formula & symmetry & case & theory & net spin on all the As atoms [electrons] & net spin on all the Ga atoms [electrons] & net spin on all the H atoms [electrons] & net spin on all the N atoms [electrons] \\
\hline
zincblende gallium arsenide & F$\bar{4}$3m & N$_{\mathrm{As}}$-H$_{\mathrm{i}}$ complex, 0 charge state, S = 1/2, near-C3v symmetry & DD-PBE0 on HSE06 geometries & 0.28 & 0.47 & 0.18 & 0.06 \\